Calculated properties

| Compound | Space group | Theory | Result |
|---|---|---|---|
| monoclinic Ti3LaBaRbO9 | Cm | at 0 K, r2SCAN | largest linear electro-optic coefficient at constant strain 43.02 pm/V; largest clamped electro-optic figure of merit n³r/ε with ε along the field 8.14 pm/V; maximum clamped electro-optic figure of merit n³r 534.1 pm/V |
| tetragonal CdBiO2I | I4mm | at 0 K, r2SCAN+rVV10 | largest linear electro-optic coefficient at constant strain 5.10 pm/V; highest clamped EO figure of merit n³r 70.9 pm/V; clamped (n³r/ε)_max with ε along the field 4.99 pm/V |
| Rb2TeS2 | Imm2 | at 0 K, r2SCAN+rVV10 | largest linear electro-optic coefficient at constant strain 38.39 pm/V; highest clamped EO figure of merit n³r 568.6 pm/V; clamped (n³r/ε)_max with ε along the field 41.36 pm/V |
| tetragonal AlAgSiTe4 | I-4 | at 0 K, r2SCAN+rVV10 | largest linear electro-optic coefficient at constant strain 5.88 pm/V; highest clamped EO figure of merit n³r 150.4 pm/V; clamped (n³r/ε)_max with ε along the field 14.54 pm/V |
| triclinic BaP2O6 | P1 | at 0 K, r2SCAN | largest linear electro-optic coefficient at constant strain 3.74 pm/V; maximum clamped electro-optic figure of merit n³r 14.9 pm/V; largest clamped electro-optic figure of merit n³r/ε with ε along the field 2.30 pm/V |
| tetragonal SnAlNaSe4 | I-4 | at 0 K, r2SCAN+rVV10 | largest linear electro-optic coefficient at constant strain 4.94 pm/V; highest clamped EO figure of merit n³r 59.3 pm/V; clamped (n³r/ε)_max with ε along the field 7.51 pm/V |
| rhombohedral KCdN3O6 | R3 | at 0 K, r2SCAN | largest linear electro-optic coefficient at constant strain 3.37 pm/V; clamped (n³r/ε)_max with ε along the field 2.08 pm/V; highest clamped EO figure of merit n³r 15.1 pm/V |
| triclinic GaHg2Te3I | P1 | at 0 K, r2SCAN+rVV10 | largest linear electro-optic coefficient at constant strain 13.00 pm/V; highest clamped EO figure of merit n³r 310.2 pm/V; clamped (n³r/ε)_max with ε along the field 25.36 pm/V |
| monoclinic AuLiAs2I8 | C2 | at 0 K, r2SCAN | largest linear electro-optic coefficient at constant strain 42.55 pm/V; highest clamped EO figure of merit n³r 570.3 pm/V; clamped (n³r/ε)_max with ε along the field 43.86 pm/V |
| K2HgSnSe4 | I-42m | at 0 K, r2SCAN+rVV10 | largest linear electro-optic coefficient at constant strain 2.15 pm/V; highest clamped EO figure of merit n³r 30.6 pm/V; clamped (n³r/ε)_max with ε along the field 3.14 pm/V |
| monoclinic ordered In1.5Al0.5Se3 | Pm | at 0 K, r2SCAN+rVV10 | largest linear electro-optic coefficient at constant strain 8.75 pm/V; highest clamped EO figure of merit n³r 154.3 pm/V; clamped (n³r/ε)_max with ε along the field 18.68 pm/V |
| orthorhombic Au2O3 | Fdd2 | at 0 K, r2SCAN+rVV10 | largest linear electro-optic coefficient at constant strain 1.59 pm/V; highest clamped EO figure of merit n³r 22.3 pm/V; clamped (n³r/ε)_max with ε along the field 3.55 pm/V |
| rhombohedral Zr2GeWN6 | R3 | at 0 K, r2SCAN | largest linear electro-optic coefficient at constant strain 4.67 pm/V; maximum clamped electro-optic figure of merit n³r 128.6 pm/V; largest clamped electro-optic figure of merit n³r/ε with ε along the field 3.04 pm/V |
| cubic IrCaKH6 | F-43m | at 0 K, r2SCAN | largest linear electro-optic coefficient at constant strain 6.96 pm/V; maximum clamped electro-optic figure of merit n³r 45.3 pm/V; largest clamped electro-optic figure of merit n³r/ε with ε along the field 4.83 pm/V |
| rhombohedral BNH2 | R3m | at 0 K, r2SCAN | largest linear electro-optic coefficient at constant strain 3.78 pm/V; highest clamped EO figure of merit n³r 22.2 pm/V; largest clamped electro-optic figure of merit n³r/ε with ε along the field 6.36 pm/V |
| monoclinic AlInTe3 | Cc | at 0 K, r2SCAN | largest linear electro-optic coefficient at constant strain 10.32 pm/V; highest clamped EO figure of merit n³r 249.7 pm/V; clamped (n³r/ε)_max with ε along the field 20.46 pm/V |
| hexagonal SnNaN | P63mc | at 0 K, r2SCAN+rVV10 | largest linear electro-optic coefficient at constant strain 0.79 pm/V; highest clamped EO figure of merit n³r 13.8 pm/V; clamped (n³r/ε)_max with ε along the field 1.00 pm/V |
| orthorhombic PbBaBr3Cl | Pmc21 | at 0 K, r2SCAN | largest linear electro-optic coefficient at constant strain 17.29 pm/V; maximum clamped electro-optic figure of merit n³r 149.2 pm/V; largest clamped electro-optic figure of merit n³r/ε with ε along the field 8.89 pm/V |
| trigonal WTa2K2O9 | P3 | at 0 K, r2SCAN | largest linear electro-optic coefficient at constant strain 16.12 pm/V; largest clamped electro-optic figure of merit n³r/ε with ε along the field 3.23 pm/V; maximum clamped electro-optic figure of merit n³r 166.5 pm/V |
| ZB GaAs | - | at 0 K, r2SCAN | largest linear electro-optic coefficient at constant strain 2.69 pm/V; highest clamped EO figure of merit n³r 107.3 pm/V; clamped (n³r/ε)_max with ε along the field 7.87 pm/V |
| K4S3Cl2 | Pmc21 | at 0 K, r2SCAN+rVV10 | largest linear electro-optic coefficient at constant strain 11.58 pm/V; highest clamped EO figure of merit n³r 65.8 pm/V; clamped (n³r/ε)_max with ε along the field 11.16 pm/V |
| rhombohedral CaGeB2O6 | R-3 | at 0 K, the Pockels tensor | largest linear electro-optic coefficient at constant strain 0.00 pm/V; largest clamped electro-optic figure of merit n³r/ε with ε along the field 0.00 pm/V; maximum clamped electro-optic figure of merit n³r 0.0 pm/V |
| cubic PbIrKH6 | F-43m | at 0 K, r2SCAN | largest linear electro-optic coefficient at constant strain 45.47 pm/V; largest clamped electro-optic figure of merit n³r/ε with ε along the field 16.77 pm/V; maximum clamped electro-optic figure of merit n³r 500.6 pm/V |
| rhombohedral RbGeCl3 | R3m | at 0 K, r2SCAN+rVV10 | largest linear electro-optic coefficient at constant strain 40.50 pm/V; maximum clamped electro-optic figure of merit n³r 346.5 pm/V; largest clamped electro-optic figure of merit n³r/ε with ε along the field 18.17 pm/V |
| monoclinic NbCs2O3F | Cm | at 0 K, r2SCAN+rVV10 | largest linear electro-optic coefficient at constant strain 31.87 pm/V; highest clamped EO figure of merit n³r 232.5 pm/V; clamped (n³r/ε)_max with ε along the field 12.69 pm/V |
| rhombohedral NaOCN | R3m | at 0 K, r2SCAN | largest linear electro-optic coefficient at constant strain 0.71 pm/V; maximum clamped electro-optic figure of merit n³r 3.0 pm/V; largest clamped electro-optic figure of merit n³r/ε with ε along the field 0.58 pm/V |
| cubic RhMgNaH6 | F-43m | at 0 K, LDA | largest linear electro-optic coefficient at constant strain 5.04 pm/V; highest clamped EO figure of merit n³r 54.6 pm/V; largest clamped electro-optic figure of merit n³r/ε with ε along the field 3.87 pm/V |
| TlF-I | P4/nmm | at 0 K, the Pockels tensor | largest linear electro-optic coefficient at constant strain 0.00 pm/V; clamped (n³r/ε)_max with ε along the field 0.00 pm/V; highest clamped EO figure of merit n³r 0.00 pm/V |
| K5H(CN2)2 | P4/ncc | at 0 K, the Pockels tensor | largest linear electro-optic coefficient at constant strain 0.00 pm/V; clamped (n³r/ε)_max with ε along the field 0.00 pm/V; highest clamped EO figure of merit n³r 0.00 pm/V |
| tetragonal TcZrNaH6 | P4/nmm | at 0 K, the Pockels tensor | largest linear electro-optic coefficient at constant strain 0.00 pm/V; clamped (n³r/ε)_max with ε along the field 0.00 pm/V; highest clamped EO figure of merit n³r 0.00 pm/V |
| tetragonal SnCaP2 | I-42d | at 0 K, r2SCAN | largest linear electro-optic coefficient at constant strain 3.41 pm/V; highest clamped EO figure of merit n³r 82.1 pm/V; clamped (n³r/ε)_max with ε along the field 4.99 pm/V |
| ε-VO5P | Cc | at 0 K, r2SCAN | largest linear electro-optic coefficient at constant strain 10.64 pm/V; maximum clamped electro-optic figure of merit n³r 88.8 pm/V; largest clamped electro-optic figure of merit n³r/ε with ε along the field 7.68 pm/V |